According to optB88-vdW, C4H11NO2S (Pmn21) (+2.25% shear strain between [100] and [001]) has a calculated bandgap of 6.36 eV.
According to LDA (VWN), Hf6IrCo intermetallic (I4/mmm) has a calculated bandgap of 0.00 eV.
According to r2SCAN, LiLa2FeO6 (lithium lanthanum iron oxide) (R-3) (+0.75% uniaxial strain along [0001]) (remark: not the ground state) has a calculated bandgap of 1.27 eV.
According to SCAN, TiIr (Pmma) has a calculated bandgap of 0.00 eV. Measurements on TiIr (phase not stated) find a band gap of 0 eV (a metal, no gap).
At the r2SCAN level, Sc3IrRhGe (scandium iridium rhodium germanide) (I4/mmm) shows a calculated bandgap of 0.00 eV.
At the WC level, GaAl4N5 (I4/m) (-1.5% uniaxial strain along [100]) shows a calculated bandgap of 3.34 eV.
At the HSE06+D3(BJ) level, C10H12O8 (P-1) (at 4.5 GPa) shows a calculated bandgap of 4.51 eV.
According to OFR2, lutetium (P63/mmc) has a calculated bandgap of 0.00 eV. When it is measured, the band gap is 0 eV (a metal, no gap).